{"formula": "In-Ga-O in the amorphous phase (In:Ga at. ratio 1:2)", "case": "metal atom (of those within 4 Å) whose 1s level changes most at interstitial H (charge +1)", "xc": "LAK on r²SCAN geometries", "remark": "such values missed their lab check; a learned potential made the glass; some sites include a lasting rearrangement of the glass", "magnitude of the ⁷¹Ga quadrupole coupling constant C_Q, averaged over 21 sites where the metal is Ga [MHz]": 19.8, "⁷¹Ga nuclear quadrupole coupling constant C_Q (smallest absolute value, 21 sites with Ga in that position) [MHz]": 6.8, "maximum absolute ⁷¹Ga quadrupolar coupling constant C_Q among 21 sites where that atom is Ga [MHz]": 34.7, "1σ site-to-site scatter of the unsigned ⁷¹Ga quadrupole coupling C_Q (e²qQ/h) for 21 sites where the atom in question is Ga [MHz]": 7.3, "⁷¹Ga mean absolute C_Q over 11 sites bonded to 4 O [MHz]": 18.0, "⁷¹Ga mean absolute C_Q over 10 sites bonded to 5 O [MHz]": 21.7}
{"formula": "low-density non-crystalline InGaZnO4 (mass density 5.24 g/cm³)", "case": "metal with a share of the trapped electrons at an O vacancy holding one H (charge -1; with two electrons trapped on metals)", "xc": "LAK on r²SCAN geometries", "remark": "such values missed their lab check; a learned potential made the glass; some sites may ionize in a larger cell; most sites are probably less stable than at charge +1", "magnitude of the ⁷¹Ga quadrupole coupling constant C_Q, averaged over 11 sites where the metal is Ga [MHz]": 21.6, "⁷¹Ga nuclear quadrupole coupling constant C_Q (smallest absolute value, 11 sites with Ga in that position) [MHz]": 8.6, "maximum absolute ⁷¹Ga quadrupolar coupling constant C_Q among 11 sites where that atom is Ga [MHz]": 35.1, "1σ site-to-site scatter of the unsigned ⁷¹Ga quadrupole coupling C_Q (e²qQ/h) for 11 sites where the atom in question is Ga [MHz]": 8.5}